DFT results

compound, symmetry, system, method, remark, result
MoN, P6_3/mmc, "point defect Ge_{Mo} (site 1 of 2), 1 of 16 replaced", vdW-DF3-opt1, -, density of states within about 0.4 eV of the Fermi level 0.412 states/eV per atom
Hf3CN2, P-1, -, r2SCAN, -, density of states within about 0.4 eV of the Fermi level 0.250 states/eV per atom
Mn2FeMoO6, R3, "point defect Cl_{O} (site 1 of 2), 1 of 24 replaced", vdW-DF-cx, doubtful, density of states within about 0.4 eV of the Fermi level 0.589 states/eV per atom; spin polarisation near the Fermi level -36.42 %; net spin moment of the cell 40.35 μB; largest spin moment on one atom 3.893 μB
SbTe5, P2/m, "neutral Te vacancy (next to 6 Te), 48-atom cell", r²SCAN+SOC, -, density of states within about 0.4 eV of the Fermi level 0.426 states/eV per atom
Ti4TaAl2C3, R3m, "point defect Cl_{C} (site 3 of 3), 1 of 12 replaced", PBEsol, -, density of states within about 0.4 eV of the Fermi level 0.375 states/eV per atom
rock-salt HfC, Fm-3m, "Pd substituting for Hf, 1 in 16", optPBE-vdW, -, density of states within about 0.4 eV of the Fermi level 0.166 states/eV per atom
NbWO4, I4_1md, -, PBEsol, -, density of states within about 0.4 eV of the Fermi level 0.331 states/eV per atom; shear modulus (Hill average) 108.1 GPa; Young's modulus (Hill average) 287.4 GPa; elastic constant C11 543.4 GPa; elastic constant C12 99.57 GPa; elastic constant C13 206.0 GPa
TaNb2MoS8, P-6m2, -, rVV10, -, density of states within about 0.4 eV of the Fermi level 0.519 states/eV per atom; spin polarisation near the Fermi level -2.50 %; largest spin moment on one atom 0.193 μB
Ta5VCN5, P3m1, "neutral V vacancy, 48-atom cell", r2SCAN, -, density of states within about 0.4 eV of the Fermi level 0.346 states/eV per atom; spin polarisation near the Fermi level 20.10 %; net spin moment of the cell 1.306 μB; largest spin moment on one atom 0.605 μB
Ca6MgGa, I4/mmm, -, PBEsol, -, density of states within about 0.4 eV of the Fermi level 0.886 states/eV per atom
Ti3VGeSi7, P2, "neutral point defect v_{Si} (site 6 of 7), supercell of 36 atoms", r2SCAN, -, density of states within about 0.4 eV of the Fermi level 0.401 states/eV per atom
BaAuO2, P6_3/mmc, "point defect N_{O}, 1 of 16 replaced", PBEsol, -, density of states within about 0.4 eV of the Fermi level 1.062 states/eV per atom